Q: What does DFT-r2SCAN give for the (01-12) surface of O$_{6}$SbScZn$_{2}$ [R3, No. 146] (remark: may be polar)?
A: The E$_{surf}$ is 1.52 J/m^2.

Q: What does DFT-r2SCAN give for the (121) surface of BLaNi$_{2}$Pt [Imma, No. 74] (spin-unpolarized)?
A: The E$_{surf}$ is 1.51 J/m^2.

Task: estimate the an optimally tuned hybrid (PBE-based) result for Ag3PO4 [P-43n].
Answer: tuned short-range exact-exchange admixture 40.0 % and spread of the WF selected for tuning 0.94 Å²

Task: estimate the DFT-r2SCAN result for the (101) surface of L10 NiPt.
Answer: energy of hydrogen adsorption with the regularized-restored SCAN (r²SCAN) functional -0.43 eV, ΔE$_{ads}$(OOH) at the r²SCAN level 3.215 eV and difference in adsorption energy (H minus OOH) at the r2SCAN level -3.65 eV